According to DFT-r2SCAN, an O atom (bonded to 1 In, 1 Ga and 1 Zn; to 2 In, 1 Ga and 1 Zn without the defect; 2.87 Å from the defect) at an O vacancy holding one H (charge +1; as H on metal; the missing O was bonded to 2 In and 2 Zn; nearest metals In at 1.8 Å, In at 2.1 Å, Zn at 2.4 Å, Zn at 2.7 Å and Zn at 2.9 Å) in amorphous phase of In-Ga-Zn-O with 5:1:6 cation stoichiometry (remark: such values missed their lab check; a learned potential made the glass; includes a lasting rearrangement of the glass) has a ¹⁷O quadrupole coupling C_Q (eQV_zz/h) of 4.71 MHz and an electric field gradient asymmetry parameter of 0.52. At the LAK on r2SCAN geometries level, an O atom (bonded to 3 Ga; 3.90 Å from the defect) at interstitial H (charge -1; as H on metal; nearest metals Ga at 1.5 Å, Ga at 2.5 Å, Ga at 2.8 Å, Ga at 3.0 Å and Ga at 3.2 Å) in amorphous form of Ga₂O₃ (remark: such values missed their lab check; a learned potential made the glass; usually not the lowest form at this charge; includes a lasting rearrangement of the glass) shows a ¹⁷O quadrupole coupling C_Q (eQV_zz/h) of 5.17 MHz. According to r2SCAN with semicore states, an O atom (bonded to 2 In and 2 Zn at 2.03 to 2.15 Å) in amorphous phase of In-Ga-Zn-O with 2:1:3 cation stoichiometry (pristine, quenched model 5) (remark: such values missed their lab check; a learned potential made the glass) has a ¹⁷O quadrupole coupling C_Q (eQV_zz/h) of 2.20 MHz. According to DFT-r2SCAN, an O atom (bonded to 3 In and 1 Zn; 2.37 Å from the defect) at an O vacancy with two H 4.1 and 4.2 Å away (charge 0; as two H on metals; the missing O was bonded to 4 In; the metals nearest to the vacant site are In at 2.3 Å, In at 2.6 Å, In at 2.6 Å, In at 2.8 Å and Zn at 3.0 Å) in amorphous In-Zn-O with In:Zn = 1:2 (remark: such values missed their lab check; a learned potential made the glass) has a ¹⁷O quadrupole coupling C_Q (eQV_zz/h) of 2.92 MHz and an electric field gradient asymmetry parameter of 0.28. At the HSE06 on r2SCAN geometries level, an O atom (bonded to 4 In; to 2 In and 1 Ga without the defect; 3.09 Å from the defect) at an O vacancy holding one H (charge -1; as H on metal; the missing O was bonded to 1 In and 2 Ga; nearest metals Ga at 2.0 Å, Ga at 2.2 Å, In at 2.3 Å, In at 2.8 Å and In at 3.5 Å) in amorphous In-Ga-O with In:Ga = 1:1 (remark: such values missed their lab check; a learned potential made the glass; metals trap two of the electrons, and in HSE06 such forms are almost never as stable as charge +1; includes a lasting rearrangement of the glass) shows a ¹⁷O quadrupole coupling C_Q (eQV_zz/h) of -2.95 MHz. According to LAK on r2SCAN geometries, an O atom (bonded to 2 In and 2 Zn; 2.59 Å from the defect) at an O vacancy holding one H (charge -1; as H on metal; the missing O was bonded to 1 In and 3 Zn; nearest metals In at 1.5 Å, Zn at 1.8 Å, Zn at 1.9 Å, Zn at 2.2 Å and In at 3.3 Å) in amorphous In-Zn-O with In:Zn = 1:3 (remark: such values missed their lab check; a learned potential made the glass; it may ionize in a larger cell; metals trap two of the electrons, and in HSE06 such forms are almost never as stable as charge +1; the sign means little, as η is near 1) has a ¹⁷O quadrupole coupling C_Q (eQV_zz/h) of -1.79 MHz. At the DFT-r2SCAN level, an O atom (bonded to 1 In and 2 Ga; 2.50 Å from the defect) at an O vacancy (charge +2; the missing O was bonded to 1 In and 3 Ga; nearest metals Ga at 1.8 Å, Ga at 2.3 Å, In at 2.8 Å, Ga at 3.2 Å and Ga at 3.5 Å) in amorphous In-Ga oxide (In:Ga = 1:2) (remark: such values missed their lab check; a learned potential made the glass) shows a ¹⁷O quadrupole coupling C_Q (eQV_zz/h) of 4.21 MHz and an electric field gradient asymmetry parameter of 0.46. According to LAK on r2SCAN geometries, an O atom (bonded to 3 In and 1 Zn; 2.26 Å from the defect) at interstitial H (charge -1; as a hydroxyl; nearest metals Zn at 2.4 Å, Zn at 2.5 Å, Zn at 2.5 Å, Zn at 2.6 Å and In at 3.0 Å) in amorphous In-Zn-O with In:Zn = 2:1 (remark: such values missed their lab check; a learned potential made the glass; it may ionize in a larger cell; metals trap two of the electrons, and in HSE06 such forms are almost never as stable as charge +1) has a ¹⁷O quadrupole coupling C_Q (eQV_zz/h) of 4.46 MHz. At the LAK on r2SCAN geometries level, an O atom (bonded to 1 In, 1 Ga and 1 Zn; 3.24 Å from the defect) at an O vacancy holding two H (charge +2; as one H on metal and a hydroxyl; the missing O was bonded to 1 In, 1 Ga and 2 Zn; nearest metals Ga at 1.9 Å, Zn at 2.0 Å, In at 2.6 Å, Ga at 3.3 Å and Zn at 3.5 Å) in amorphous phase of In-Ga-Zn-O with 1:1:4 cation stoichiometry (remark: such values missed their lab check; a learned potential made the glass; the structure isn't a minimum in HSE06) shows a ¹⁷O quadrupole coupling C_Q (eQV_zz/h) of 4.64 MHz. According to HSE06 on r2SCAN geometries, an O atom (bonded to 2 In and 2 Ga; 3.31 Å from the defect) at an O vacancy holding one H (charge -1; as H on metal; the missing O was bonded to 1 In and 2 Ga; nearest metals Ga at 1.6 Å, In at 1.7 Å, Ga at 2.2 Å, Ga at 3.3 Å and In at 3.4 Å) in amorphous In-Ga oxide (In:Ga = 1:5) (remark: such values missed their lab check; a learned potential made the glass; metals trap two of the electrons, and in HSE06 such forms are almost never as stable as charge +1; includes a lasting rearrangement of the glass) has a ¹⁷O quadrupole coupling C_Q (eQV_zz/h) of 1.67 MHz. According to DFT-r2SCAN, an O atom (bonded to 1 In and 2 Ga; 3.51 Å from the defect) at an O vacancy (charge +2; the missing O was bonded to 3 In; nearest metals In at 2.2 Å, In at 2.3 Å, In at 2.5 Å, In at 3.4 Å and In at 3.4 Å) in amorphous In-Ga-O with In:Ga = 2:1 (remark: such values missed their lab check; a learned potential made the glass; the sign means little, as η is near 1) has a ¹⁷O quadrupole coupling C_Q (eQV_zz/h) of -4.73 MHz and an electric field gradient asymmetry parameter of 0.95. According to HSE06 on r2SCAN geometries, an O atom (bonded to 1 In, 1 Ga and 2 Zn; 2.59 Å from the defect) at interstitial H (charge +1; as a hydroxyl; nearest metals Zn at 2.2 Å, In at 2.4 Å, In at 2.6 Å, Ga at 2.6 Å and In at 2.9 Å) in amorphous phase of In-Ga-Zn-O with 3:1:1 cation stoichiometry (remark: such values missed their lab check; a learned potential made the glass) has a ¹⁷O quadrupole coupling C_Q (eQV_zz/h) of -1.85 MHz. At the r2SCAN with semicore states level, an O atom (bonded to 4 Zn at 1.93 to 2.06 Å) in amorphous Ga-Zn-O with Ga:Zn = 2:1 (pristine, quenched model 7) (remark: such values missed their lab check; a learned potential made the glass) shows a ¹⁷O quadrupole coupling C_Q (eQV_zz/h) of 1.68 MHz. According to LAK on r2SCAN geometries, an O atom (bonded to 3 In at 2.00 to 2.21 Å) in amorphous In-Zn-O with In:Zn = 5:1 (pristine, quenched model 5) (remark: such values missed their lab check; a learned potential made the glass) has a ¹⁷O quadrupole coupling C_Q (eQV_zz/h) of 4.05 MHz. At the DFT-r2SCAN level, an O atom (bonded to 3 In; 3.05 Å from the defect) at interstitial H (charge +1; as a hydroxyl; nearest metals Zn at 2.5 Å, In at 2.8 Å, In at 2.9 Å, In at 3.0 Å and In at 3.0 Å) in amorphous phase of In-Ga-Zn-O with 10:1:1 cation stoichiometry (remark: such values missed their lab check; a learned potential made the glass; the structure isn't a minimum in HSE06; includes a lasting rearrangement of the glass) shows a ¹⁷O quadrupole coupling C_Q (eQV_zz/h) of 3.50 MHz and an electric field gradient asymmetry parameter of 0.38. According to LAK on r2SCAN geometries, an O atom (bonded to 1 Ga and 3 Zn at 1.85 to 2.40 Å) in amorphous Ga-Zn-O with Ga:Zn = 1:5 (pristine, quenched model 5) (remark: such values missed their lab check; a learned potential made the glass) has a ¹⁷O quadrupole coupling C_Q (eQV_zz/h) of 3.37 MHz.